## CdGeLi2 in Fm-3m, at the r2SCAN equilibrium geometry
LAK results
remark: the lattice has imaginary phonons at 295 K in one or more functionals
ballistic conductance per unit area across the (001) plane: 0.546 ×10¹⁵ S/m²
ballistic conductance per unit area across the (110) plane: 0.599 ×10¹⁵ S/m²
ballistic conductance per unit area across the (111) plane: 0.602 ×10¹⁵ S/m²

## LuOs2Si2 in I4/mmm, at the r2SCAN equilibrium geometry
r2SCAN with spin–orbit coupling results
ballistic conductance per unit area across the (001) plane: 0.655 ×10¹⁵ S/m²
ballistic conductance per unit area across the (100) plane: 0.568 ×10¹⁵ S/m²
ballistic conductance per unit area across the (110) plane: 0.539 ×10¹⁵ S/m²
ballistic conductance per unit area across the (101) plane: 0.585 ×10¹⁵ S/m²
ballistic conductance per unit area across the (111) plane: 0.541 ×10¹⁵ S/m²

## Bi5K6Zn in Pmmn, at the r2SCAN equilibrium geometry, lattice constants ordered a < c < b
LAK results
remark: without dispersion, so weakly bound layers or chains may lie too far apart; its Fermi surface is small, so slight doping could change this greatly
ballistic conductance per unit area across the (111) plane: 0.0798 ×10¹⁵ S/m²

## In2Ir in Fddd, r²SCAN geometry, a < b < c setting
r2SCAN results
ballistic conductance per unit area across the (111) plane: 0.558 ×10¹⁵ S/m²